Simulation summary

reactant complex of the gas-phase abstraction Ru(CH2CHCH2)2(cod) + H → Ru(cyclo[CH2CH2CHCHCH2CHCHCH])(CH2CHCH2)2 + H2, doublet; cod: 1,5-cyclooctadiene
functional: ωB97M-V//ωB97X-D3(BJ)
remark: not checked against measurements
relative enthalpy at 298 K (vs. separated reactants): -61.9 kJ mol⁻¹

reactant complex for gas-phase oxidative addition of H2S to RhCl(CO)2 to give RhH(SH)Cl(CO)2, S = 0
functional: PBE0-D3(BJ)//ωB97X-D3(BJ)
remark: not checked against measurements
relative enthalpy at 298 K (vs. separated reactants): -112.1 kJ mol⁻¹

reactant complex of the gas-phase reaction MoH2Cp2 + SiH(OSiH3)3 → MoH(Si(OSiH3)3)Cp2 + H2, singlet; second reactant: a molecular model of a hydride; surface modeled: silica
functional: ωB97M-V//ωB97X-D3(BJ)
remark: not checked against measurements
relative enthalpy at 298 K (vs. separated reactants): -31.8 kJ mol⁻¹

product complex of the gas-phase ligand exchange MoOCl3 + Al(N(CH3)2)3 → MoO(N(CH3)2)Cl2 + Al(N(CH3)2)2Cl, spin multiplicity 2
functional: ωB97M-V//ωB97X-D3(BJ)
remark: not checked against measurements
relative enthalpy at 298 K (vs. separated reactants): -284.1 kJ mol⁻¹